crystal  symmetry  case  functional  remark  result
TiC  Fm3̄m  Pd(Ti) defect, rich limits from the elemental reference phases or the onset of spontaneous vacancy formation, neglecting secondary compound phases  PBEsol on r²SCAN geometries  not checked against measurements  Pd impurity formation energy in the Ti-rich limit, referenced to bulk Pd 3.75 eV; Pd impurity formation energy in the C-rich limit, referenced to bulk Pd 3.08 eV
Zr  P6₃/mmc  Hf(Zr) defect  optB86b-vdW on r²SCAN geometries  not checked against measurements  dissolution energy of Hf, referenced to bulk Hf 0.00 eV
CoTi  Pm3̄m  C trapped at a vacancy of Ti, C next to 2 Co and 4 Ti, one Co atom moved from its own site to a site of Ti, including the vacancy's formation, C taken from diamond, removed Ti referred to the pure element  RPBE on rescaled r²SCAN geometries  not checked against measurements; run without spin, though r2SCAN and PBEsol would make the crystal ferromagnetic; the whole cell distorts, so it may depend much on the cell's size; the whole cell distorts around the lone vacancy, so it may depend much on the cell's size; a site further from the vacancy may bind it more  solution energy E_sol excluding zero-point energy 0.51 eV
MoSi₂  I4/mmm  Nbᵢ defect  r2SCAN meta-GGA  not checked against measurements; may not be converged with the cell's size; it pushes an atom of Mo off its site  dissolution energy of Nb, referenced to bulk Nb 7.17 eV
WC  P6̄m2  Au(W) defect, rich limits from the elemental reference phases or the onset of spontaneous vacancy formation, neglecting secondary compound phases  optB86b-vdW on r²SCAN geometries  not checked against measurements  Au impurity formation energy in the W-rich limit, referenced to bulk Au 5.47 eV; Au impurity formation energy in the C-rich limit, referenced to bulk Au 4.97 eV
Ti₂N  P4₂/mnm  Br trapped at a vacancy of N, Br coordinated by 6 Ti, vacancy formation energy included, Br referenced to Br₂ gas and removed N to elemental N  r²SCAN+rVV10 on rescaled r²SCAN geometries  not checked against measurements  solution energy E_sol excluding zero-point energy 6.52 eV; solution energy including r2SCAN zero-point energy 6.57 eV
Ti3SiC2  P63/mmc  Zn on C's site  PBEsol on r²SCAN geometries  not checked against measurements  Zn impurity formation energy, referenced to bulk Zn and diamond 4.87 eV
Ru₂Al₃  I4/mmm  Ge(Al) defect, most favorable crystallographically distinct site  PBEsol on r²SCAN geometries  not checked against measurements  dissolution energy of Ge with elemental bulk Ge and Al as reference states 0.33 eV
excess Zn atom in non-crystalline Ru₅₀Ta₅₀  -  relaxed from the largest voids, site-averaged  r2SCAN meta-GGA  not checked against measurements; a learned potential made the glass  dissolution energy relative to bulk Zn 0.27 eV
TiSi  Pnma  W on Si's site  optB86b-vdW on r²SCAN geometries  not checked against measurements  dissolution energy of W with elemental bulk W and Si as reference states 3.18 eV
Pd₂Si  P6̄2m  Pt(Si) defect, lowest-energy inequivalent site, rich limits bounded by the elemental phases or spontaneous vacancy formation, competing compounds not considered  RPBE on r²SCAN geometries  not checked against measurements  Pt impurity formation energy in the Pd-rich limit, referenced to bulk Pt -0.31 eV; Pt impurity formation energy in the Si-rich limit, referenced to bulk Pt 1.67 eV
amorphous GeO2  -  one Ar atom, at one cell's lowest site, centred 2.97 Å from the nearest atom of the undisturbed glass, closest contact Ar to O 3.08 Å  rev-vdW-DF2 on r²SCAN+rVV10 geometries  not checked against measurements; a learned potential made the glass  incorporation energy relative to the isolated gas species (negative if bound) -0.15 eV
added scandium atom in sp²-hybridized amorphous BN  -  net charge +3, Fermi energy at midgap, cell average over ground-state sites  DD-PBE0 on r²SCAN geometries  not checked against measurements; the glass is a bond-switching model; the glass settled further in some cells; this method may prefer other sites  solution energy (atomic Sc reference) -4.39 eV
interstitial Fe impurity in hydrogenated silicon nitride dielectric (amorphous SiN:H, [H] = 20 at.%)  -  for q = 0, averaged over cells with only the lowest-energy site of each counted  r2SCAN meta-GGA  not checked against measurements; the glass is a bond-switching model; the glass settled further in some cells; the guest binds to a flaw of the glass in some cells  dissolution energy relative to bulk Fe 1.40 eV; solution energy (atomic Fe reference) -3.22 eV
MoN  Pnma  Mg(Mo) defect, rich limits from the elemental reference phases or the onset of spontaneous vacancy formation, neglecting secondary compound phases  optB86b-vdW on r²SCAN geometries  not checked against measurements; the perfect host can distort, which makes this less sure  Mg impurity formation energy in the Mo-rich limit, referenced to bulk Mg -0.67 eV; Mg impurity formation energy in the N-rich limit, referenced to bulk Mg -1.74 eV
TaN  P6̄2m  Mn(N) defect, rich limits from the elemental reference phases or the onset of spontaneous vacancy formation, neglecting secondary compound phases  PBEsol on r²SCAN geometries  not checked against measurements; may not be converged with the cell's size  Mn impurity formation energy in the Ta-rich limit, referenced to bulk Mn 4.21 eV; Mn impurity formation energy in the N-rich limit, referenced to bulk Mn 6.90 eV
MoP  P6̄m2  Crᵢ defect  PBEsol on r²SCAN geometries  not checked against measurements  dissolution energy of Cr, referenced to bulk Cr 4.78 eV
MoC  P6̄m2  Osᵢ defect  RPBE on r²SCAN geometries  not checked against measurements; it pushes an atom of Mo off its site  dissolution energy of Os, referenced to bulk Os 9.34 eV
Nb4N3  I4/mmm  interstitial Ag  optB86b-vdW on r²SCAN geometries  not checked against measurements  dissolution energy of Ag, referenced to bulk Ag 5.56 eV
excess Ir atom in non-crystalline Na₂Si₂O₅  -  net charge +3, Fermi energy at midgap, cell average over ground-state sites  PBEsol on r²SCAN geometries  not checked against measurements; a learned potential made the glass  dissolution energy relative to bulk Ir 5.31 eV; solution energy (atomic Ir reference) -3.07 eV
Al₃Sc  Pm3̄m  Zr(Al) defect  optB86b-vdW on r²SCAN geometries  not checked against measurements  dissolution energy of Zr with elemental bulk Zr and Al as reference states 1.08 eV
NbC  Fm3̄m  Ir(C) defect  PBEsol on r²SCAN geometries  not checked against measurements; the ideal crystal is unstable in this method  Ir impurity formation energy, referenced to bulk Ir and diamond 4.42 eV
an extra Ir atom in porous organosilicate glass (SiCOH) with two methyl groups to three Si  -  charge -1, Fermi level at mid-gap, mean over cells' lowest sites  r2SCAN meta-GGA  not checked against measurements; the glass is a bond-switching model  dissolution energy relative to bulk Ir 4.94 eV; solution energy (atomic Ir reference) -2.16 eV
amorphous CaMgSi2O6  -  one He atom, at one cell's lowest site, centred 2.39 Å from the nearest atom of the undisturbed glass, closest contact He to Ca 2.43 Å  rev-vdW-DF2 on r²SCAN+rVV10 geometries  not checked against measurements; a learned potential made the glass  incorporation energy relative to the isolated gas species (negative if bound) 0.12 eV
TiAl  P4/mmm  Br trapped at a vacancy of Al, Br coordination: 8 Ti + 4 Al, vacancy E_f included, Br ref.: HBr with H₂ evolved, Al ref.: pure element  RPBE on rescaled r²SCAN geometries  not checked against measurements; run without spin, though r2SCAN would give the crystal moments  solution energy E_sol excluding zero-point energy 2.92 eV; solution energy including r2SCAN zero-point energy 2.91 eV
Ti2AlC  P63/mmc  interstitial P, most stable site, P next to 3 Al and 6 Ti, P taken from P2 gas  r2SCAN meta-GGA  not checked against measurements  solution energy E_sol excluding zero-point energy -1.42 eV; dissolution energy including zero-point vibrational energy -1.40 eV
Ta₄N₅  I4/m  B trapped at a vacancy of Ta, B coordinated by 3 N, vacancy formation energy included, referenced to α-rhombohedral B and elemental Ta  r2SCAN meta-GGA  not checked against measurements  solution energy E_sol excluding zero-point energy 2.77 eV
NbSi₂  P6₂22  Ge(Nb) defect, rich limits from the elemental reference phases or the onset of spontaneous vacancy formation, neglecting secondary compound phases  optB86b-vdW on r²SCAN geometries  not checked against measurements  Ge impurity formation energy in the Nb-rich limit, referenced to bulk Ge 4.68 eV; Ge impurity formation energy in the Si-rich limit, referenced to bulk Ge 3.08 eV
TiSi₂  Cmcm  He trapped at a vacancy of Ti, He coordination: 10 Si, includes vacancy creation, reference states: gaseous He, pure element for removed Ti  r²SCAN+rVV10 on rescaled r²SCAN geometries  not checked against measurements  solution energy E_sol excluding zero-point energy 4.10 eV; solution energy including r2SCAN zero-point energy 4.20 eV
AuAl₂  Fm3̄m  Sn(Al) defect  optB86b-vdW on r²SCAN geometries  not checked against measurements  dissolution energy of Sn with elemental bulk Sn and Al as reference states 0.92 eV
TiAlN₂  I4₁/amd  S trapped at a vacancy of N, S next to 3 Al, 3 Ti and 2 N, vacancy formation included, S from S₂ gas, removed N referenced to the pure element  r²SCAN+rVV10 on rescaled r²SCAN geometries  not checked against measurements  solution energy E_sol excluding zero-point energy 3.32 eV; solution energy including r2SCAN zero-point energy 3.38 eV
NbN  P6̄m2  In(N) defect  r2SCAN meta-GGA  not checked against measurements  E_sol(In) vs. bulk In and N₂ 12.65 eV